First-principles data

- reaction Rh(Me-amd)(CO)2* + O* → Rh(CH3NC(CH3)NCH2)(CO)2* + OH* on Rh(111) precovered with 10.2 O per nm², 1.57 nm² cell, Me-amd: N,N'-dimethylacetamidinate: rev-vdW-DF2 (remark: this method missed its lab check on clean surfaces' barriers; the barrier may be too high, as the path starts above the reactants' lowest state) reaction barrier referenced to the separately adsorbed reactants 1.28 eV
- reaction BF* + H* → HF* + B* on Ir(100): rev-vdW-DF2 (remark: this method missed its lab check) reaction barrier referenced to the separately adsorbed reactants 1.95 eV
- reaction Ru(EtCp)(dmpd)* + O* → Ru(cyclo[C(CH2CH3)CCHCHCH])(dmpd)* + OH* on Ru(10-15) precovered with 5.9 O per nm², 1.69 nm² cell, dmpd: 2,4-dimethylpentadienyl: optB88-vdW//rev-vdW-DF2 (remark: the same calculation in rev-vdW-DF2 missed its lab check on clean surfaces' barriers; the layer rearranges into a higher form than its reference, and a lower one may exist; the barrier may be far too high, as the path may not begin at the reactant's lowest pose; the search may have missed a lower arrangement of the layer) reaction barrier referenced to the separately adsorbed reactants 1.99 eV
- step MoOCl3* + Si* → MoOCl2* + SiCl* on Mo(110) with a preadsorbed Si coverage of 10.7 nm⁻², A = 1.12 nm²: optB88-vdW//rev-vdW-DF2 (remark: the same calculation in rev-vdW-DF2 missed its lab check on clean surfaces' barriers; the surface itself rearranges; an adsorbed state may be short-lived) reaction barrier referenced to the separately adsorbed reactants 0.25 eV
- the reaction WH2Cp2* + O* → WH2(Cp)* + cyclo[CH(O)CHCHCHCH]* on W(110): r2SCAN+rVV10//rev-vdW-DF2 (remark: the same calculation in rev-vdW-DF2 missed its lab check; an adsorbate's ring lies on the surface, and has nearly left its metal; the saddle is only one stage's, and another may be higher; a lower path, on which other bonds change too, may exist; DFT didn't follow the whole path) reaction barrier referenced to the separately adsorbed reactants 2.42 eV
- the reaction Zr(C2H5)Cp2Cl* + H* → ZrCp2Cl* + C2H6* on Al-terminated D023-ZrAl3(110): optB88-vdW//rev-vdW-DF2 (remark: the same calculation in rev-vdW-DF2 missed its lab check; a lower minimum lies just before the saddle) reaction barrier referenced to the separately adsorbed reactants 0.67 eV